(100) surface of δ-ZnCl$_{2}$, ligand transfer Cl* + Sn(acac)2 → acac* + SnCl(acac), which hands acac to a top Zn atom (originally bonded to 4 Cl), 1.82 nm² surface cell by rev-vdW-DF2//r²SCAN+rVV10 (remark: not checked against measurements; the product has a lower form) => reaction energy from the separated reactants to the separated products 0.39 eV
(0001) surface of β-Si$_{3}$N$_{4}$ with NH$_{2}$ and NH coverages of 6.0 and 6.0 nm⁻², Hf atom (in a molecule with no bond to the surface; bonded to 4 N) of intact adsorbed Hf(NEt2)4, areal coverage of 0.67 per square nanometer by r²SCAN on r²SCAN+rVV10 geometries => Bader charge on Hf in the ground state 2.31 e, Bader charge on core-ionised Hf, counting the hole's positive charge 2.29 e, increase in the adsorbate's Bader electron population with the core hole (an overestimate of the charge transfer) 0.06